Formula	Symmetry	Case	Functional	Remark	Result
Hf2TiSe6	R-3	-	rVV10	-	shear modulus (Hill average) 22.92 GPa; Young's modulus (Hill average) 56.86 GPa; elastic constant C11 109.3 GPa; elastic constant C12 24.89 GPa; elastic constant C13 13.00 GPa; elastic constant C33 43.54 GPa
La3ZnIn2	P4/mmm	-	r2SCAN meta-GGA	without LO-TO splitting	highest zone-center phonon frequency 114 cm⁻¹
D022 niobium trialuminide	-	-	DFT-LDA	-	formation energy -0.44 eV per atom
Sr2Si3Al	P-6m2	-	DFT (PBEsol)	-	resistivity at 300 K 37.6 μΩ cm
CaYTeSe	R3m	-	r2SCAN meta-GGA	-	resistivity from phonons at 300 K (in the basal plane) 37.67 μΩ cm; resistivity from phonons at 300 K (along c) 57.57 μΩ cm; electron-phonon coupling constant λ 0.445; electrons' mean free path at 300 K 5.132 nm
Ti4GaSiC2	P-6m2	-	mBEEF	-	density of states within about 0.2 eV of the Fermi level 0.348 states/eV per atom
Sn3SiGe4	Cm	-1.5% uniaxial strain along [001]	DFT (PBEsol)	without LO-TO splitting	highest zone-center phonon frequency 333 cm⁻¹
Al2SnSi3O11	P1	-	SCAN+rVV10	-	volume 13.2 Å³ per atom